DFT results

| compound | space group | functional | bulk modulus [GPa] |
|---|---|---|---|
| MgRu₄V₃ | Im3̄m | r2SCAN | 235 |